Computed values

At the DFT-r2SCAN level, Rb<sub>2</sub>CaPbBr<sub>6</sub> (rubidium calcium lead bromide) (space group Fm-3m, #225) shows a formation energy from the elements of -1.91 eV per atom.
At the PBE0 level, ScGeNO<sub>2</sub> (space group I2<sub>1</sub>2<sub>1</sub>2<sub>1</sub>, No. 24) (lattice fixed to that of ScHfNO<sub>2</sub>) shows a calculated energy band gap of 2.14 eV.
At the DFT (LDA) level, ZrSnBr<sub>6</sub> (space group C2/m, No. 12) shows a calculated smallest direct gap of 1.660 eV.
As measured, unstrained Fe2USi2 (ThCr2Si2 type, I4/mmm) has a band gap of 0 eV (a metal, no gap). At the TM level, Fe<sub>2</sub>USi<sub>2</sub> (space group I4/mmm, No. 139) ((001) plane strained biaxially by +1.5%) shows a calculated energy band gap of 0.00 eV.